1. amorphous CoSi, melt-quenched, begun with parallel moments: DFT-PBEsol (remark: a learned potential made the glass) shortest d(Co–Co) 2.33 angstrom, Co–Si distance of closest approach 2.13 angstrom, shortest d(Si–Si) 2.32 angstrom